Computed values

When Mo<sub>3</sub>Al<sub>5</sub> (space group #65) is calculated with PET-OMAD-S (machine-learned potential), the volume per atom is 14.8 A^3/atom. We ran DFT (r2SCAN) on Ca<sub>3</sub>ZnAl<sub>3</sub>Sn<sub>2</sub> (space group #189) and found that its volume per atom is 23.2 A^3/atom.